DFT results

GaSb, doped with 10^18.85 cm⁻³ Be, grown at 550 °C with anion share 0.5 was studied in HSE (33% exact exchange) defect energies in mass action, where its log10 of the free hole concentration p in cm⁻³ equals 18.85 and its μ − μ_sat equals -0.271 eV.